{"formula": "tellurobismuthite (bismuth telluride)", "case": "I incorporated on the Te sublattice (3-fold site), 1 of 21 replaced", "lab value": "undoped Bi2Te3 (R-3m): band gap 0.15 eV (300 K)", "xc": "r²SCAN+D3(BJ)", "calculated largest eigenvalue gap in the neighborhood of the Fermi level [eV]": 0.731, "calculated E_gap (HOMO-LUMO) [eV]": 0.000}
{"formula": "CuCo2Ge2", "sg": "P2/c", "case": "Al substituting for Ge (9-fold site), 1 in 12", "xc": "PBEsol", "remark": "doubtful: it relaxed to a cell whose proportions differ from the given one's by over 8%", "electronic density of states near the Fermi level (within about 0.4 eV) [states/eV per atom]": 0.596, "spin polarization ratio near the Fermi energy [%]": -4.03, "cell spin magnetic moment [μB]": 2.497, "largest local magnetic moment (spin contribution) [μB]": 0.326}
{"formula": "titanium orthosilicate", "sg": "I41md, tetragonal", "xc": "rigid-ion Morse (force field)", "highest Gamma-point phonon wavenumber of the calculated cell [cm^-1]": 982.6}
{"formula": "intermetallic Mn2Fe3", "sg": "C2/m, monoclinic", "xc": "PBEsol", "shortest interatomic contact [Å]": 2.384}
{"formula": "SrCa3Mg4", "sg": "P4/mmm", "case": "neutral Ca vacancy (site 1 of 3), 32-atom cell", "xc": "OFR2", "electronic density of states near the Fermi level (within about 0.4 eV) [states/eV per atom]": 0.877}
{"formula": "selenium", "sg": "P212121, orthorhombic", "case": "neutral vacancy (site 1 of 4), cell size N_atoms = 32", "lab value": "undoped Se (P3121): band gap 1.8 eV (0 K)", "xc": "r²SCAN+rVV10", "calculated largest eigenvalue gap in the neighborhood of the Fermi level [eV]": 1.514, "calculated E_gap (HOMO-LUMO) [eV]": 1.514}
{"formula": "lead tin selenide Pb3SnSe4", "sg": "I4/mmm, tetragonal", "case": "(100) slab, 15.2 Å thick film", "xc": "HSE06", "CBM depth below vacuum [eV]": 3.6}
{"formula": "Ag3BrI2", "sg": "Imm2, orthorhombic", "xc": "r2SCAN", "formation energy [eV/atom]": -0.5}
{"formula": "intermetallic Ba2Sr8Mg", "sg": "C2/m, monoclinic", "xc": "PET-MAD-S 1.6 (machine-learned potential)", "formation energy [eV/atom]": 0.0}
{"formula": "RbGeVCl6", "sg": "P312, trigonal", "xc": "PBEsol+DMFT", "largest long-lived d-shell local moment in the paramagnetic state [μB]": 2.032, "max. instantaneous d moment [μB]": 2.241}
{"formula": "Ga2SeS", "sg": "Pm, monoclinic", "case": "ultrathin sheet, layer count 1", "xc": "r²SCAN+D3(BJ)", "remark": "doubtful", "reciprocal of the direction-averaged inverse hole effective mass [m0]": 3.068}
{"formula": "RuNi2Al3", "sg": "P-3m1", "xc": "r2SCAN", "unit-cell edge length a [Å]": 4.105, "cell parameter along the c axis [Å]": 5.053}
{"formula": "strontium bismuth zirconium oxide SrBi2ZrO6", "sg": "R3, rhombohedral", "xc": "PBEsol", "remark": "doubtful: two programs disagree under PBEsol", "elastic Debye temperature θD [K]": 233.7}
{"formula": "Cd8S5Te3", "sg": "Cm, monoclinic", "case": "neutral S monovacancy (site 2 of 5), cell size N_atoms = 32", "xc": "HSE06", "average outward displacement of the defect's nearest neighbors [Å]": -0.068, "maximum host-atom displacement Δr_max [Å]": 0.707}
{"formula": "CuInSn2", "sg": "P4/mmm", "case": "(110) surface, 11.3 Å film", "xc": "r2SCAN", "average nearest-neighbour interatomic distance [Å]": 2.862, "geometric slab thickness excluding atomic radii [Å]": 9.490, "shortest interatomic contact [Å]": 2.634}
{"formula": "1T-TiSSe", "sg": "P3m1, trigonal", "case": "ultrathin sheet, 2L", "xc": "r²SCAN+D3(BJ)", "calculated Eg [eV]": 0.0}
{"formula": "CdHgSiSe4", "sg": "I-4, tetragonal", "xc": "HSE06", "atomic volume [A^3/atom]": 27}
{"formula": "calcium nickel oxide CaNi2O5", "sg": "Cmcm, orthorhombic", "case": "Cu incorporated on the Ni sublattice, with 25% copper", "xc": "PBEsol+SOC", "remark": "not the ground state; doubtful", "cell spin magnetic moment [μB]": 4.862}
{"formula": "AuCuF6", "sg": "P21/c", "xc": "SevenNet-0 (machine-learned potential)", "formation energy [eV/atom]": -1.1}
{"formula": "tantalum gallium boride Ta4GaB", "sg": "P4/mcc, tetragonal", "case": "(101) slab, 9.6 Å thick film", "xc": "LDA", "remark": "doubtful: it includes the strain energy of another functional's geometry", "surface energy γ [J/m^2]": 3.2}
{"formula": "InAl3PAs3(11-20) surface", "sg": "P3m1, trigonal", "case": "10.1 Å thick film", "xc": "N12", "remark": "doubtful: it includes the strain energy of another functional's geometry", "surface energy γ [J/m^2]": 0.5}
{"formula": "intermetallic LaScGa6", "sg": "P4/mmm, tetragonal", "case": "Ge incorporated on the Ga sublattice (next to 8 Ga, 2 La and 2 Sc), 1 of 24 replaced", "xc": "r2SCAN", "remark": "doubtful: the cells may differ in a second way, such as a distortion that only some of them made, so their differences needn't come from the stated change", "unit-cell edge length a [Å]": 4.261, "cell parameter along the c axis [Å]": 8.615, "change in average atomic volume [%]": 0.219}
{"formula": "In6P5As", "sg": "P-4m2, tetragonal", "case": "S incorporated on the P sublattice (site 2 of 3), 1 of 10 replaced", "xc": "HSE06", "remark": "doubtful: it includes the strain energy of another functional's geometry", "substitution energy [eV]": 0.5}
{"formula": "intermetallic Co2Ni2Cu", "sg": "P-3m1, trigonal", "xc": "PBEsol", "bulk modulus B [GPa]": 221}
{"formula": "sodium mercury tin selenide Na2HgSnSe4", "sg": "I-4, tetragonal", "case": "Ag incorporated on the Hg sublattice, 1 of 4 replaced", "xc": "TM", "remark": "doubtful: it includes the strain energy of another functional's geometry", "substitution energy [eV]": 0.6}
{"formula": "low cristobalite (silica)", "case": "Pb incorporated on the Si sublattice, 1 of 8 replaced", "xc": "HSE06", "calculated E_gap (HOMO-LUMO) [eV]": 4.392}
{"formula": "Zr3C2", "sg": "R-3m", "case": "(11-20) surface, 6.6 Å film", "xc": "SevenNet-l3i5 (machine-learned potential)", "surface energy γ [J/m^2]": 2.1}
{"formula": "intermetallic Ta6W5Al", "sg": "Immm, orthorhombic", "xc": "PBEsol", "formation energy [eV/atom]": -0.1}
{"formula": "Al2BP3", "sg": "Imm2", "case": "(100) surface, 9.0 Å film", "xc": "HSE12s", "CBM depth below vacuum [eV]": 4.5}
{"formula": "intermetallic Ag8In(100) surface", "sg": "I4/mmm, tetragonal", "case": "17.3 Å thick film", "xc": "r2SCAN", "surface energy γ [J/m^2]": 1.0}
{"formula": "copper chromium sulfide Cu2CrS4", "case": "Au incorporated on the Cu sublattice in a sheet, 1 of 8 replaced", "xc": "r2SCAN", "ionisation energy [eV]": 5.5}
{"formula": "TiSi7C8", "sg": "Cm", "case": "neutral Si vacancy (site 2 of 7), 32-atom cell", "xc": "DD-RSH-CAM", "remark": "doubtful: the cell, or its vacuum, may be too small for this result", "calculated largest eigenvalue gap in the neighborhood of the Fermi level [eV]": 2.103, "calculated E_gap (HOMO-LUMO) [eV]": 2.103}